Computed values

Crystal, Case, Method, Remark, Thermochemical threshold energy at 0 K [eV]
O⁻ production by DEA to gas-phase RhO₃ with RhO₂ as the neutral fragment, -, r2SCAN-D4//ωB97X-D3(BJ), not checked against measurements; the double hybrid and the other functionals disagree, 2.25
gas-phase dissociative electron attachment e⁻ + SiCl3(OMe) → SiCl2(OMe)⁻ + Cl, -, PBE0-D3(BJ)//ωB97X-D3(BJ), not checked against measurements, 2.26
the gas-phase dissociative electron attachment e⁻ + GaH3(thf) → GaH3⁻ + THF, thf: tetrahydrofuran, ωB97M-V//ωB97X-D3(BJ), not checked against measurements, 0.46
gas-phase DI channel e⁻ + NbBr₅ → 2e⁻ + NbBr₄⁺ + Br, -, r2SCAN-D4//ωB97X-D3(BJ), not checked against measurements, 9.68